BeZnS2 in I-42d, substitutional gallium impurity at the zinc site, site fraction 1/8 | HSE06 (remark: doubtful) | net spin magnetic moment per cell: 0.500 μB | largest local spin magnetic moment μ_spin: 0.167 μB
Y25Sb5Se18Cl2 in P1, large pair separation | HSE06 | DOS within ~0.4 eV of E_F: 0.423 states/eV per atom
Ba5Au2O8 in I4/mmm, neutral native oxygen interstitial, 30-atom host supercell | r2SCAN+rVV10 (remark: doubtful: the moment doesn't fit the electron count, so bands are partly filled on this k-mesh) | net spin magnetic moment per cell: 1.558 μB | largest local spin magnetic moment μ_spin: 0.667 μB
γ-TaNO, (001) surface, 19.2-Å-thick slab | optB88-vdW (remark: doubtful: it includes the strain energy of another functional's geometry) | γ_surf: 1.3 J m⁻²
Ga7P4As3 in Cm, substitutional sulfur impurity at the arsenic site (site 2 of 3), site fraction 1/9 | MS-PBEl (remark: doubtful: it includes the strain energy of another functional's geometry) | ΔE_sub: 0.6 eV
BaCoP2O7 in P-1 | PBEsol+DMFT | maximum long-time d-shell magnetic moment in the paramagnetic phase: 2.892 μB | maximum short-time (τ = 0) d-shell moment: 2.912 μB
La6Co2N in C2/m, (110) surface, 3.7-Å-thick slab | HSE06 | E_vac − E_F: 2.3 eV
HfTa5Mo4 in P4/mmm, (101) surface, 6.3-Å-thick slab | PBEsol | E_vac − E_F: 4.0 eV